First-principles data

| Formula | Space group | Theory | Magnetisation μ0M in PBEsol [T] |
|---|---|---|---|
| Fe2Pt | I4/mmm, tetragonal | DFT-PBEsol | 1.79 |